First-principles data

Task: estimate the DFT (PBEsol) result for a substitutional Ga impurity at the In site (GaIn) (site 2 of 3) in In3P2As in P-4m2 (1-in-24 replacement).
Answer: substitution energy -0.20 eV

Task: estimate the r2SCAN+SOC result for a substitutional Cu impurity at the Zn site (CuZn) (6-fold site) in SrZn5 in P6/mmm (1-in-30 replacement) (remark: doubtful: it includes the strain energy of another functional's geometry).
Answer: substitution energy 0.18 eV

Task: estimate the SevenNet-l3i5 (machine-learned potential) result for a substitutional Ag impurity at the Cu site (AgCu) (12-fold site) in Hf3Cu4Si2 in P-62m (1-in-12 replacement).
Answer: substitution energy 0.46 eV

Task: estimate the PET-OMat-S (machine-learned potential) result for a substitutional Li impurity at the Sc site (LiSc) in rock salt ScSe (1-in-16 replacement).
Answer: substitution energy -0.40 eV

Q: What does r2SCAN+D3(BJ) give for Ca substituting for Sn (site 2 of 2) in SnS2 in R-3m (1 in 12) (remark: doubtful: the cell, or its vacuum, may be too small for this result)?
A: The substitution energy is -0.09 eV.

Q: What does DFT (PBEsol) give for F substituting for O (site 2 of 6) in SrLa3Ti4O12 in Pmm2 (1 in 24)?
A: The substitution energy is 1.04 eV.

Task: estimate the HSE06 hybrid DFT result for As substituting for Te in Na3TeH in P63/mmc (1 in 6) (remark: doubtful: it includes the strain energy of another functional's geometry).
Answer: substitution energy 2.79 eV

Task: estimate the HSE06+D3(BJ) result for a substitutional Si impurity at the As site (SiAs) in As2Te3 in P-1 (1-in-14 replacement) (remark: doubtful: it includes the strain energy of another functional's geometry).
Answer: substitution energy 0.23 eV